According to PBEsol, MgCdZn₄S₆ (space group Cm) has a relative permittivity εr (electronic contribution, averaged over directions) of 5.671 and a directionally averaged long-wavelength refractive index of 2.381.
According to HLE16, RbSnCl2I (space group P-1) (remark: doubtful) has a relative permittivity εr (electronic contribution, averaged over directions) of 3.377 and a directionally averaged long-wavelength refractive index of 1.838.